DFT results

- TiVCo (space group Cmcm, #63): r2SCAN + SOC spin magnetization μ₀M 0.24 T
- MnInCr4Se8 (space group F-43m): r2SCAN + SOC spin magnetization μ₀M 0.66 T
- Mn3Al5 (space group I4/mmm, #139): r2SCAN + SOC spin magnetization μ₀M 0.29 T
- W3Fe3N (space group Fd-3m, #227): r2SCAN + SOC spin magnetization μ₀M 1.08 T [measured: saturation moment per atom 0.326 μB (eta-6 carbide type, polycrystal, 5 K, SQUID magnetometry)]
- TiMnCu4In2 (space group P4/mmm): r2SCAN + SOC spin magnetization μ₀M 0.42 T
- L12 CoPt3: r2SCAN + SOC spin magnetization μ₀M 0.59 T [measured: saturation magnetisation 0.377 T]
- Cs2KGdCl6 (space group Fm-3m): r2SCAN + SOC spin magnetization μ₀M 0.24 T
- CaAcMo2O8 (space group I-4, #82): r2SCAN + SOC spin magnetization μ₀M 0.07 T
- CuCr4S8 (space group F-43m, #216): r2SCAN + SOC spin magnetization μ₀M 0.48 T
- V2Fe21B6 (space group Fm-3m, #225): r2SCAN + SOC spin magnetization μ₀M 1.77 T
- CoNi7Cu4 (space group P-3m1): r2SCAN + SOC spin magnetization μ₀M 0.55 T
- CuBeCr4Se8 (space group F-43m, #216): r2SCAN + SOC spin magnetization μ₀M 0.48 T